Sc on Si's site in 4H-SiC (space group P63mc) (4H polytype, charge 0, spin 1/2, on the quasi-cubic site of Si, about Cs symmetry, nucleus: Si with 4 C at 1.87 to 1.88 Å, 1.87 Å from the atom with the most spin, mean of 3 alike) was studied in r²SCAN on HSE06 geometries, where its net spin on the atom (in its Voronoi cell) equals 0.000 electrons.

The F-Sc pair (F(O)–Sc(Hf)) in monoclinic HfO2 (charge -1, spin 1/2, on the O site with 3 Hf at a mean 2.08 Å, about C1 symmetry, nucleus: Hf with 7 O at 2.05 to 2.24 Å, 3.39 Å from the atom with the most spin) was studied in r²SCAN on HSE06 geometries, where its net spin on the atom (in its Voronoi cell) equals 0.033 electrons.